r2SCAN+SOC gives orthorhombic Sn2 Y1 [Cmcm] (r2SCAN-optimized geometry with lattice parameters c < a < b) a ballistic conductance per area (across the (001) plane) of 0.540 ×10¹⁵ S/m², a ballistic conductance per area (across the (100) plane) of 0.445 ×10¹⁵ S/m², a ballistic conductance per area (across the (010) plane) of 0.370 ×10¹⁵ S/m², a ballistic conductance per area (across the (110) plane) of 0.442 ×10¹⁵ S/m², a ballistic conductance per area (across the (101) plane) of 0.478 ×10¹⁵ S/m² and a ballistic conductance per area (across the (011) plane) of 0.540 ×10¹⁵ S/m².

LAK gives tetragonal Nb3 Si1 [I-4] (r²SCAN geometry) a ballistic conductance per area (across the (001) plane) of 0.161 ×10¹⁵ S/m², a ballistic conductance per area (across the (100) plane) of 0.232 ×10¹⁵ S/m², a ballistic conductance per area (across the (110) plane) of 0.229 ×10¹⁵ S/m², a ballistic conductance per area (across the (101) plane) of 0.181 ×10¹⁵ S/m² and a ballistic conductance per area (across the (111) plane) of 0.190 ×10¹⁵ S/m².

DFT-r2SCAN predicts that cubic Au1 Ga1 Li2 [F-43m] (r²SCAN geometry) has a ballistic conductance per area (across the (001) plane) of 0.849 ×10¹⁵ S/m², a ballistic conductance per area (across the (110) plane) of 0.825 ×10¹⁵ S/m² and a ballistic conductance per area (across the (111) plane) of 0.839 ×10¹⁵ S/m².

r2SCAN+SOC predicts that hexagonal Lu1 Ni1 P1 [P63/mmc] (r²SCAN geometry) has a ballistic conductance per area (across the (0001) plane) of 0.398 ×10¹⁵ S/m², a ballistic conductance per area (across the (10-10) plane) of 0.449 ×10¹⁵ S/m², a ballistic conductance per area (across the (11-20) plane) of 0.446 ×10¹⁵ S/m² and a ballistic conductance per area (across the (10-11) plane) of 0.448 ×10¹⁵ S/m².

TASK predicts that D019 Al3Y [P63/mmc] (remark: not checked against measurements) has a ballistic conductance per area (across the (0001) plane) of 0.569 ×10¹⁵ S/m², a ballistic conductance per area (across the (10-10) plane) of 0.316 ×10¹⁵ S/m², a ballistic conductance per area (across the (11-20) plane) of 0.326 ×10¹⁵ S/m², a ballistic conductance per area (across the (10-11) plane) of 0.491 ×10¹⁵ S/m² and a ballistic conductance per area (mean over all planes) of 0.424 ×10¹⁵ S/m².

r2SCAN+SOC gives LaAuSn [P63mc] (r2SCAN structure) (remark: its Fermi surface is small, so slight doping could change this greatly) a ballistic conductance per area (across the (0001) plane) of 0.0204 ×10¹⁵ S/m², a ballistic conductance per area (across the (10-10) plane) of 0.0303 ×10¹⁵ S/m², a ballistic conductance per area (across the (11-20) plane) of 0.0302 ×10¹⁵ S/m² and a ballistic conductance per area (across the (10-11) plane) of 0.0289 ×10¹⁵ S/m².

DFT-PBEsol gives orthorhombic Ni3 Sn1 [Pmmn] (cell chosen so that a < b) (remark: not checked against measurements) a ballistic conductance per area (across the (111) plane) of 0.757 ×10¹⁵ S/m² and a ballistic conductance per area (mean over all planes) of 0.745 ×10¹⁵ S/m².

r2SCAN+SOC gives hexagonal Ge1 Li2 Zn1 [P63/mmc] (r²SCAN geometry) a ballistic conductance per area (across the (0001) plane) of 0.0626 ×10¹⁵ S/m², a ballistic conductance per area (across the (10-10) plane) of 0.172 ×10¹⁵ S/m², a ballistic conductance per area (across the (11-20) plane) of 0.172 ×10¹⁵ S/m² and a ballistic conductance per area (across the (10-11) plane) of 0.161 ×10¹⁵ S/m².

r2SCAN+SOC gives Rh5Si3 [Pbam] (r2SCAN structure, axes c < a < b) a ballistic conductance per area (across the (001) plane) of 0.408 ×10¹⁵ S/m², a ballistic conductance per area (across the (100) plane) of 0.411 ×10¹⁵ S/m², a ballistic conductance per area (across the (010) plane) of 0.284 ×10¹⁵ S/m², a ballistic conductance per area (across the (110) plane) of 0.381 ×10¹⁵ S/m², a ballistic conductance per area (across the (101) plane) of 0.408 ×10¹⁵ S/m² and a ballistic conductance per area (across the (011) plane) of 0.399 ×10¹⁵ S/m².

DFT-r2SCAN predicts that B2 ScCu [Pm-3m] (r²SCAN geometry) has a ballistic conductance per area (across the (001) plane) of 0.728 ×10¹⁵ S/m², a ballistic conductance per area (across the (110) plane) of 0.809 ×10¹⁵ S/m² and a ballistic conductance per area (across the (111) plane) of 0.836 ×10¹⁵ S/m².

DFT-PBEsol predicts that spinel CuIr2S4 (r²SCAN geometry) has a ballistic conductance per area (across the (001) plane) of 0.300 ×10¹⁵ S/m², a ballistic conductance per area (across the (110) plane) of 0.310 ×10¹⁵ S/m² and a ballistic conductance per area (across the (111) plane) of 0.299 ×10¹⁵ S/m².

DFT-PBEsol gives orthorhombic Ge5 Ir3 La2 [Ibam] (r2SCAN-optimized geometry with lattice parameters c < a < b) a ballistic conductance per area (across the (001) plane) of 0.242 ×10¹⁵ S/m², a ballistic conductance per area (across the (100) plane) of 0.224 ×10¹⁵ S/m², a ballistic conductance per area (across the (010) plane) of 0.217 ×10¹⁵ S/m², a ballistic conductance per area (across the (110) plane) of 0.235 ×10¹⁵ S/m², a ballistic conductance per area (across the (101) plane) of 0.239 ×10¹⁵ S/m² and a ballistic conductance per area (across the (011) plane) of 0.246 ×10¹⁵ S/m².

DFT-PBEsol predicts that ZrCu5 [F-43m] (r2SCAN structure) has a ballistic conductance per area (across the (001) plane) of 0.655 ×10¹⁵ S/m², a ballistic conductance per area (across the (110) plane) of 0.682 ×10¹⁵ S/m² and a ballistic conductance per area (across the (111) plane) of 0.664 ×10¹⁵ S/m².

DFT-HSE06 predicts that orthorhombic Ga1 La1 Pd2 [Pnma] (structure relaxed with r2SCAN, axes chosen so that a > b > c) has a ballistic conductance per area (across the (111) plane) of 0.311 ×10¹⁵ S/m².

DFT-r2SCAN gives tetragonal Ca1 Ge2 Ir2 [I4/mmm] (r²SCAN geometry) a ballistic conductance per area (across the (001) plane) of 0.474 ×10¹⁵ S/m², a ballistic conductance per area (across the (100) plane) of 0.357 ×10¹⁵ S/m², a ballistic conductance per area (across the (110) plane) of 0.342 ×10¹⁵ S/m², a ballistic conductance per area (across the (101) plane) of 0.376 ×10¹⁵ S/m² and a ballistic conductance per area (across the (111) plane) of 0.353 ×10¹⁵ S/m².

RPBE predicts that Pt5AgSi [P4/mmm] (remark: not checked against measurements) has a ballistic conductance per area (across the (001) plane) of 0.837 ×10¹⁵ S/m², a ballistic conductance per area (across the (100) plane) of 0.866 ×10¹⁵ S/m², a ballistic conductance per area (across the (110) plane) of 0.853 ×10¹⁵ S/m², a ballistic conductance per area (across the (101) plane) of 0.894 ×10¹⁵ S/m², a ballistic conductance per area (across the (111) plane) of 0.853 ×10¹⁵ S/m² and a ballistic conductance per area (mean over all planes) of 0.872 ×10¹⁵ S/m².

LAK predicts that Nb3Bi [Pm-3n] (r2SCAN structure) has a ballistic conductance per area (across the (001) plane) of 0.176 ×10¹⁵ S/m², a ballistic conductance per area (across the (110) plane) of 0.185 ×10¹⁵ S/m² and a ballistic conductance per area (across the (111) plane) of 0.188 ×10¹⁵ S/m².

LAK gives LaAl [Cmcm] (r2SCAN structure, axes c < b < a) a ballistic conductance per area (across the (001) plane) of 0.229 ×10¹⁵ S/m², a ballistic conductance per area (across the (100) plane) of 0.141 ×10¹⁵ S/m², a ballistic conductance per area (across the (010) plane) of 0.195 ×10¹⁵ S/m², a ballistic conductance per area (across the (110) plane) of 0.179 ×10¹⁵ S/m², a ballistic conductance per area (across the (101) plane) of 0.220 ×10¹⁵ S/m² and a ballistic conductance per area (across the (011) plane) of 0.224 ×10¹⁵ S/m².

DFT-r2SCAN predicts that B2 CaCd [Pm-3m] (r2SCAN structure) has a ballistic conductance per area (across the (001) plane) of 0.608 ×10¹⁵ S/m², a ballistic conductance per area (across the (110) plane) of 0.723 ×10¹⁵ S/m² and a ballistic conductance per area (across the (111) plane) of 0.781 ×10¹⁵ S/m².

LAK predicts that LuRuB4 [Pbam] (r2SCAN structure, axes c < a < b) has a ballistic conductance per area (across the (001) plane) of 0.214 ×10¹⁵ S/m², a ballistic conductance per area (across the (100) plane) of 0.256 ×10¹⁵ S/m², a ballistic conductance per area (across the (010) plane) of 0.235 ×10¹⁵ S/m², a ballistic conductance per area (across the (110) plane) of 0.258 ×10¹⁵ S/m², a ballistic conductance per area (across the (101) plane) of 0.235 ×10¹⁵ S/m² and a ballistic conductance per area (across the (011) plane) of 0.221 ×10¹⁵ S/m².

DFT-HSE06 gives hexagonal Hf1 Os1 Si1 [P-62m] (r²SCAN geometry) a ballistic conductance per area (across the (0001) plane) of 0.786 ×10¹⁵ S/m², a ballistic conductance per area (across the (10-10) plane) of 0.234 ×10¹⁵ S/m², a ballistic conductance per area (across the (11-20) plane) of 0.233 ×10¹⁵ S/m² and a ballistic conductance per area (across the (10-11) plane) of 0.686 ×10¹⁵ S/m².

DFT-HSE06 predicts that orthorhombic Cd2 La1 Pd1 [Cmcm] (r2SCAN-relaxed structure, a < c < b) has a ballistic conductance per area (across the (111) plane) of 0.403 ×10¹⁵ S/m².

DFT-r2SCAN gives tetragonal Al3 Ru2 [I4/mmm] (r²SCAN geometry) a ballistic conductance per area (across the (001) plane) of 0.285 ×10¹⁵ S/m², a ballistic conductance per area (across the (100) plane) of 0.488 ×10¹⁵ S/m², a ballistic conductance per area (across the (110) plane) of 0.515 ×10¹⁵ S/m², a ballistic conductance per area (across the (101) plane) of 0.481 ×10¹⁵ S/m² and a ballistic conductance per area (across the (111) plane) of 0.512 ×10¹⁵ S/m².

DFT-r2SCAN predicts that Sr2Pd3P3 [Immm] (r2SCAN structure, axes a < b < c) has a ballistic conductance per area (across the (001) plane) of 0.153 ×10¹⁵ S/m², a ballistic conductance per area (across the (100) plane) of 0.306 ×10¹⁵ S/m², a ballistic conductance per area (across the (010) plane) of 0.289 ×10¹⁵ S/m², a ballistic conductance per area (across the (110) plane) of 0.327 ×10¹⁵ S/m², a ballistic conductance per area (across the (101) plane) of 0.306 ×10¹⁵ S/m² and a ballistic conductance per area (across the (011) plane) of 0.288 ×10¹⁵ S/m².

LAK gives orthorhombic Ba1 In4 Ir1 [Pmma] (r2SCAN-relaxed structure, b < c < a) a ballistic conductance per area (across the (111) plane) of 0.296 ×10¹⁵ S/m².

r2SCAN+SOC gives hexagonal Mo1 Ni1 P1 [P-62m] (r²SCAN geometry) a ballistic conductance per area (across the (0001) plane) of 0.423 ×10¹⁵ S/m², a ballistic conductance per area (across the (10-10) plane) of 0.451 ×10¹⁵ S/m², a ballistic conductance per area (across the (11-20) plane) of 0.452 ×10¹⁵ S/m² and a ballistic conductance per area (across the (10-11) plane) of 0.441 ×10¹⁵ S/m².

DFT-r2SCAN gives orthorhombic In4 Ir1 Sr1 [Pmma] (r2SCAN-relaxed structure, b < c < a) a ballistic conductance per area (across the (001) plane) of 0.197 ×10¹⁵ S/m², a ballistic conductance per area (across the (100) plane) of 0.207 ×10¹⁵ S/m², a ballistic conductance per area (across the (010) plane) of 0.297 ×10¹⁵ S/m², a ballistic conductance per area (across the (110) plane) of 0.291 ×10¹⁵ S/m², a ballistic conductance per area (across the (101) plane) of 0.211 ×10¹⁵ S/m² and a ballistic conductance per area (across the (011) plane) of 0.286 ×10¹⁵ S/m².

LAK predicts that hexagonal Ge1 Ru1 Sc1 [P-62m] (r²SCAN geometry) has a ballistic conductance per area (across the (0001) plane) of 0.476 ×10¹⁵ S/m², a ballistic conductance per area (across the (10-10) plane) of 0.0578 ×10¹⁵ S/m², a ballistic conductance per area (across the (11-20) plane) of 0.0583 ×10¹⁵ S/m² and a ballistic conductance per area (across the (10-11) plane) of 0.413 ×10¹⁵ S/m².

RPBE predicts that α-MoSi2 [I4/mmm] (remark: not checked against measurements) has a ballistic conductance per area (across the (001) plane) of 0.132 ×10¹⁵ S/m², a ballistic conductance per area (across the (100) plane) of 0.113 ×10¹⁵ S/m², a ballistic conductance per area (across the (110) plane) of 0.118 ×10¹⁵ S/m², a ballistic conductance per area (across the (101) plane) of 0.134 ×10¹⁵ S/m², a ballistic conductance per area (across the (111) plane) of 0.128 ×10¹⁵ S/m² and a ballistic conductance per area (mean over all planes) of 0.136 ×10¹⁵ S/m².

DFT-PBEsol gives tetragonal K1 P2 Rh2 [I4/mmm] (r²SCAN geometry) a ballistic conductance per area (across the (001) plane) of 0.0846 ×10¹⁵ S/m², a ballistic conductance per area (across the (100) plane) of 0.393 ×10¹⁵ S/m², a ballistic conductance per area (across the (110) plane) of 0.386 ×10¹⁵ S/m², a ballistic conductance per area (across the (101) plane) of 0.378 ×10¹⁵ S/m² and a ballistic conductance per area (across the (111) plane) of 0.379 ×10¹⁵ S/m².

TASK gives hexagonal Be2 Zr1 [P6/mmm] (remark: not checked against measurements; the lattice has imaginary phonons at 295 K in one or more functionals) a ballistic conductance per area (across the (0001) plane) of 0.934 ×10¹⁵ S/m², a ballistic conductance per area (across the (10-10) plane) of 0.644 ×10¹⁵ S/m², a ballistic conductance per area (across the (11-20) plane) of 0.661 ×10¹⁵ S/m², a ballistic conductance per area (across the (10-11) plane) of 0.832 ×10¹⁵ S/m² and a ballistic conductance per area (mean over all planes) of 0.769 ×10¹⁵ S/m².

DFT-HSE06 predicts that hexagonal Ge1 Hf1 Ru1 [P-62m] (r²SCAN geometry) has a ballistic conductance per area (across the (0001) plane) of 0.756 ×10¹⁵ S/m², a ballistic conductance per area (across the (10-10) plane) of 0.158 ×10¹⁵ S/m², a ballistic conductance per area (across the (11-20) plane) of 0.155 ×10¹⁵ S/m² and a ballistic conductance per area (across the (10-11) plane) of 0.649 ×10¹⁵ S/m².